Computed values

MoS2, lattice Mo atom given an initial recoil energy, 2H phase, one run with a 15.7 eV PKA bonded to 6 S atoms, 150-atom cell at 0 K, r2SCAN+rVV10 lattice constants, PKA launched ~3° off [0001] and 48° from the vector to a bonded neighbour, aimed 0.2 Å wide of the S atom 4.7 Å in front | r2SCAN molecular dynamics | time of maximum potential energy 117.2 fs | recoil atom displacement at peak potential energy 2.84 Å | minimum Mo–Mo distance reached in the cell 2.88 Å | shortest Mo-S interatomic distance in the supercell during the trajectory 1.97 Å | minimum S–S distance reached in the cell 2.50 Å